Calculated properties

IrPbBa₂O₆ [C2/m] by r²SCAN -> atomic volume 16 Å3/atom